We ran r²SCAN on a neutral lanthanum vacancy in LaScPd2 [P4/mmm] (cell size N_atoms = 32) and found that its mean radial displacement of the defect's first coordination shell (positive outward) is -0.062 Å and its largest host-atom relaxation distance is 0.424 Å.
We ran MACE-MPA-0 (machine-learned potential) on the (001) surface of SrCrO4 [I41/a] (9.2 Å film) and found that its specific surface energy is 0.39 J m-2.
When a (110)-oriented ScZrRh2 surface [Fm-3m] (9.1 Å thin film) is calculated with HSE, the near-Fermi-level density of states (DOS, window half-width ≈ 0.2 eV) is 0.387 states/eV per atom.
When a (11-20)-oriented vanadium sesquioxide surface [R-3] (7.2 Å thin film) is calculated with GGA-PBEsol, the mean nearest-neighbor separation is 1.872 Å, the slab thickness between the outermost nuclei is 6.625 Å and the shortest interatomic contact is 1.695 Å.
We ran r²SCAN on IrRh2Co4 [C2/m] and found that its magnetic moment per atom is 1.41 Bohr magnetons per atom.
When Cr4AgZnSe8 [F-43m] is calculated with HSE (remark: doubtful: it includes the strain energy of another functional's geometry), the E_form is -0.77 eV per atom.
When Zr substituting for La in LaIrAl3 [I4mm] (1 in 5) is calculated with vdW-DF-C09, the near-Fermi-level density of states (DOS, window half-width ≈ 0.4 eV) is 0.567 states/eV per atom.
We ran r2SCAN+rVV10 on Mn3FeBC3 [Pm] and found that its near-Fermi-level density of states (DOS, window half-width ≈ 0.4 eV) is 0.444 states/eV per atom, its spin polarisation near the Fermi level is -22.26 % and its maximum atom-resolved spin moment is 2.619 μB.
We ran GGA-PBEsol on the (001) surface of NbNiAs [Pnma] (7.2 Å film) and found that its near-Fermi-level density of states (DOS, window half-width ≈ 0.2 eV) is 0.647 states/eV per atom.
When a (101)-oriented Hf5CuZn4 surface [P4/mmm] (9.5 Å thin film) is calculated with r2SCAN+SOC (remark: doubtful: it includes the strain energy of another functional's geometry), the specific surface energy is 2.15 J m-2.
When a neutral Ir interstitial in Ti6Ir5 [Cmmm] (33-atom cell, Ir-rich) is calculated with HSE (remark: doubtful: it includes the strain energy of another functional's geometry), the energy of formation is -2.45 eV.
When Ca12Sn3SiO4 [Im-3m] is calculated with PBE0, the absorption edge at α = 10 μm⁻¹ is 1.150 eV, the R at 589 nm is 32.21 %, the refractive index at 589 nm is 3.114, the 589 nm extinction coefficient is 1.203, the refractive index at 193 nm is 1.260 and the 193 nm extinction coefficient is 1.788.